Compound & Space group & Case & measured & Theory & Result \\
\hline
tetragonal lithium cadmium tin telluride (Li2CdSnTe4) & I-4, No. 82 & - & - & DFT-HSE06 & D_calc 4.717 g/cm³; average nearest-neighbor distance ⟨dNN⟩ 2.763 angstrom; cell length a 6.490 angstrom; lattice parameter c 12.62 angstrom; Li–neighbour distance averaged over the 4 closest atoms 2.773 angstrom \\
rhombohedral manganese hafnium bromide (MnHfBr6) & R-3, No. 148 & - & - & DFT-r2SCAN & D_calc 5.117 g/cm³; average nearest-neighbor distance ⟨dNN⟩ 2.625 angstrom; cell length a 6.650 angstrom; lattice parameter c 18.12 angstrom; average of the 6 shortest interatomic distances from the Hf site 2.616 angstrom \\
tetragonal W-Rh compound WRh4 & I4/m, No. 87 & - & - & DFT-r2SCAN & D_calc 14.06 g/cm³; average nearest-neighbor distance ⟨dNN⟩ 2.678 angstrom; cell length a 6.046 angstrom; lattice parameter c 3.847 angstrom; average of the 12 shortest interatomic distances from the W site 2.701 angstrom \\
monoclinic AlTe (aluminum monotelluride) & C2/m, No. 12 & - & - & r2SCAN+D3(BJ) & D_calc 4.076 g/cm³; average nearest-neighbor distance ⟨dNN⟩ 2.604 angstrom; cell length a 18.00 angstrom; cell parameter along the b axis 4.093 angstrom; lattice parameter c 10.71 angstrom; angle between the a and c axes of the conventional cell 106.7 ° \\
trigonal Hf2ZrSe4Te2 & P3m1, No. 156 & - & - & rVV10 & D_calc 6.792 g/cm³; average nearest-neighbor distance ⟨dNN⟩ 2.758 angstrom; cell length a 3.864 angstrom; lattice parameter c 19.28 angstrom; average of the 6 shortest interatomic distances from the Zr site 2.822 angstrom \\
tetragonal Cu-Rh-Zn compound CuRh2Zn & I-4m2, No. 119 & - & - & DFT-r2SCAN & D_calc 10.54 g/cm³; average nearest-neighbor distance ⟨dNN⟩ 2.640 angstrom; cell length a 3.733 angstrom; lattice parameter c 7.568 angstrom; average of the 12 shortest interatomic distances from the Cu site 2.652 angstrom \\
tetragonal PbGeSe2 & P4/nmm, No. 129 & - & - & DFT-r2SCAN & D_calc 6.754 g/cm³; average nearest-neighbor distance ⟨dNN⟩ 2.759 angstrom; cell length a 4.218 angstrom; lattice parameter c 12.10 angstrom; average of the 6 shortest interatomic distances from the Ge site 2.959 angstrom \\
orthorhombic Cs-Na-Bi compound CsNa2Bi & Pmmn, No. 59 & under 1.5 GPa & - & DFT-HSE06 & D_calc 5.019 g/cm³; average nearest-neighbor distance ⟨dNN⟩ 3.464 angstrom; shortest Cs nearest-neighbour distance 3.466 angstrom; longest center-to-vertex distance in the Cs coordination polyhedron 5.657 angstrom; volumetric strain -22.46 % \\
cubic HfSi (hafnium monosilicide) & Fm-3m, No. 225 & - & HfSi (FeB type, Pnma): density 10.27 g/cm³ & DFT-r2SCAN & D_calc 9.003 g/cm³; average nearest-neighbor distance ⟨dNN⟩ 2.671 angstrom; cell length a 5.342 angstrom; minimum nearest-neighbour distance for Hf 2.671 angstrom \\
tetragonal ordered GaP0.6Sb0.4 & I-4m2, No. 119 & - & - & DFT-r2SCAN & D_calc 4.857 g/cm³; average nearest-neighbor distance ⟨dNN⟩ 2.444 angstrom; cell length a 4.045 angstrom; average of the 4 shortest interatomic distances from the Ga site 2.481 angstrom \\
Ti4W3Al & Pmmm & - & - & DFT-r2SCAN & D_calc 10.01 g/cm³; average nearest-neighbor distance ⟨dNN⟩ 2.685 angstrom; cell length a 3.227 angstrom; cell parameter along the b axis 4.536 angstrom; lattice parameter c 8.727 angstrom; mean first-shell distance at the Ti site 2.897 angstrom \\
orthorhombic molybdenum tin antimonide (Mo2Sn3Sb) & Fmm2, No. 42 & - & - & DFT-r2SCAN & D_calc 8.941 g/cm³; average nearest-neighbor distance ⟨dNN⟩ 2.842 angstrom; cell length a 5.494 angstrom; cell parameter along the b axis 9.438 angstrom; lattice parameter c 9.595 angstrom; average of the 15 shortest interatomic distances from the Sb site 3.286 angstrom \\
monoclinic barium tin sulfide (Ba2SnS3) & C2/c, No. 15 & - & - & DFT-r2SCAN & D_calc 4.394 g/cm³; average nearest-neighbor distance ⟨dNN⟩ 2.923 angstrom; cell length a 13.89 angstrom; cell parameter along the b axis 6.365 angstrom; lattice parameter c 8.822 angstrom; angle between the a and c axes of the conventional cell 108.5 ° \\
Mg2YAg & F-43m & - & - & DFT-r2SCAN & D_calc 4.580 g/cm³; average nearest-neighbor distance ⟨dNN⟩ 3.069 angstrom; cell length a 7.086 angstrom; average of the 8 shortest interatomic distances from the Y site 3.069 angstrom \\
CaZn2SSe2 & I-4m2 & - & - & DFT-HSE06 & D_calc 3.918 g/cm³; average nearest-neighbor distance ⟨dNN⟩ 2.494 angstrom; cell length a 4.104 angstrom; lattice parameter c 18.16 angstrom; average of the 4 shortest interatomic distances from the Ca site 2.794 angstrom \\
triclinic zinc cadmium aluminum selenide (Zn2CdAl2Se6) & P1, No. 1 & - & - & DFT-r2SCAN & D_calc 4.624 g/cm³; average nearest-neighbor distance ⟨dNN⟩ 2.412 angstrom; cell length a 7.001 angstrom; cell parameter along the b axis 7.006 angstrom; lattice parameter c 7.619 angstrom; Zn–neighbour distance averaged over the 4 closest atoms 2.461 angstrom \\
cubic sodium lithium phosphide (NaLi2P) & Fm-3m, No. 225 & - & - & DFT-r2SCAN & D_calc 1.877 g/cm³; average nearest-neighbor distance ⟨dNN⟩ 2.691 angstrom; cell length a 6.215 angstrom; average of the 14 shortest interatomic distances from the Na site 2.870 angstrom \\
LaSc3Se4O4 & C2 & - & - & DFT-r2SCAN & D_calc 5.335 g/cm³; average nearest-neighbor distance ⟨dNN⟩ 2.222 angstrom; cell length a 5.684 angstrom; cell parameter along the b axis 12.52 angstrom; lattice parameter c 5.719 angstrom; angle between the a and c axes of the conventional cell 90.29 ° \\
orthorhombic KNaMgSiS4 & I222, No. 23 & - & - & DFT-r2SCAN & D_calc 2.291 g/cm³; average nearest-neighbor distance ⟨dNN⟩ 2.418 angstrom; cell length a 6.295 angstrom; cell parameter along the b axis 7.277 angstrom; lattice parameter c 7.683 angstrom; Na–neighbour distance averaged over the 14 closest atoms 3.362 angstrom \\
trigonal CaRe2O8 (calcium perrhenate) & P-3m1, No. 164 & - & CaRe2O8 (phase not stated): density 4.94 g/cm³ & r2SCAN+D3(BJ) & D_calc 5.174 g/cm³; average nearest-neighbor distance ⟨dNN⟩ 1.777 angstrom; cell length a 6.327 angstrom; average of the 4 shortest interatomic distances from the Re site 1.726 angstrom \\
Zn3Al & P-6m2 & - & - & DFT-r2SCAN & D_calc 6.196 g/cm³; average nearest-neighbor distance ⟨dNN⟩ 2.716 angstrom; cell length a 2.716 angstrom; lattice parameter c 9.361 angstrom; average of the 12 shortest interatomic distances from the Zn site 2.756 angstrom \\
orthorhombic La4Se3SF4 & Fmm2, No. 42 & - & - & DFT-r2SCAN & D_calc 5.921 g/cm³; average nearest-neighbor distance ⟨dNN⟩ 2.662 angstrom; cell length a 8.329 angstrom; cell parameter along the b axis 8.372 angstrom; lattice parameter c 14.49 angstrom; S–neighbour distance averaged over the 12 closest atoms 3.180 angstrom \\
tetragonal Ru-Cu-Ni compound Ru2CuNi & P4mm, No. 99 & - & - & DFT-r2SCAN & D_calc 10.88 g/cm³; average nearest-neighbor distance ⟨dNN⟩ 2.533 angstrom; cell length a 2.647 angstrom; lattice parameter c 7.061 angstrom; average of the 12 shortest interatomic distances from the Cu site 2.590 angstrom \\
orthorhombic WVGeSi3 & Amm2, No. 38 & - & - & DFT-r2SCAN & D_calc 8.056 g/cm³; average nearest-neighbor distance ⟨dNN⟩ 2.576 angstrom; cell length a 4.531 angstrom; cell parameter along the b axis 4.532 angstrom; lattice parameter c 7.864 angstrom; average of the 10 shortest interatomic distances from the V site 2.610 angstrom \\
cubic Y-Au-Al compound YAu2Al & Fm-3m, No. 225 & - & - & DFT-r2SCAN & D_calc 10.82 g/cm³; average nearest-neighbor distance ⟨dNN⟩ 2.940 angstrom; cell length a 6.789 angstrom; average of the 8 shortest interatomic distances from the Y site 2.940 angstrom \\
hexagonal Mg-Ga compound Mg2Ga & P-62m, No. 189 & - & Mg2Ga (P-62c): density 3.25 g/cm³ (single crystal, X-ray density) & DFT-r2SCAN & D_calc 3.337 g/cm³; average nearest-neighbor distance ⟨dNN⟩ 2.824 angstrom; cell length a 7.678 angstrom; lattice parameter c 3.460 angstrom; average of the 9 shortest interatomic distances from the Ga site 2.870 angstrom \\
rhombohedral Sn3N4 (tin(IV) nitride) & R-3m, No. 166 & - & Sn3N4 (γ, spinel, Fd-3m): density 7.42 g/cm³ & DFT-r2SCAN & D_calc 7.436 g/cm³; average nearest-neighbor distance ⟨dNN⟩ 2.122 angstrom; cell length a 3.306 angstrom; lattice parameter c 29.17 angstrom; mean first-shell distance at the Sn site 2.205 angstrom \\
orthorhombic Ta2NiIrPt2Zn2 & C222, No. 21 & - & - & DFT-r2SCAN & D_calc 16.09 g/cm³; average nearest-neighbor distance ⟨dNN⟩ 2.698 angstrom; cell length a 5.625 angstrom; cell parameter along the b axis 7.388 angstrom; lattice parameter c 5.630 angstrom; Ir–neighbour distance averaged over the 12 closest atoms 2.755 angstrom \\
orthorhombic Ag2SnS2Te & Cmc2_1, No. 36 & - & - & DFT-r2SCAN & D_calc 5.338 g/cm³; average nearest-neighbor distance ⟨dNN⟩ 2.511 angstrom; cell length a 12.46 angstrom; cell parameter along the b axis 7.387 angstrom; lattice parameter c 7.116 angstrom; S–neighbour distance averaged over the 4 closest atoms 2.512 angstrom \\
monoclinic Cu2CdPbSTe3 & Cm, No. 8 & - & - & DFT-r2SCAN & D_calc 6.241 g/cm³; average nearest-neighbor distance ⟨dNN⟩ 2.484 angstrom; cell length a 8.689 angstrom; cell parameter along the b axis 8.656 angstrom; lattice parameter c 7.476 angstrom; angle between the a and c axes of the conventional cell 125.4 ° \\
FeC2 & Pmmn & - & - & DFT-PBEsol & D_calc 6.043 g/cm³; average nearest-neighbor distance ⟨dNN⟩ 1.637 angstrom; cell length a 2.503 angstrom; cell parameter along the b axis 4.377 angstrom; lattice parameter c 4.006 angstrom; average of the 3 shortest interatomic distances from the C site 1.468 angstrom \\
orthorhombic Ba2MgInZn2Ga4 & C222, No. 21 & - & - & DFT-r2SCAN & D_calc 5.768 g/cm³; average nearest-neighbor distance ⟨dNN⟩ 2.838 angstrom; cell length a 6.471 angstrom; cell parameter along the b axis 11.30 angstrom; lattice parameter c 6.485 angstrom; Mg–neighbour distance averaged over the 4 closest atoms 2.742 angstrom \\